TASK predicts that an O-vacancy defect near the SiO2–4H-SiC(11-20) interface (at a depth of 0.6 Å in amorphous SiO2 from interface 1) (remark: one site in one model; shallow levels aren't counted) has a stable charge state across the 4H-SiC band gap of 0.00 e.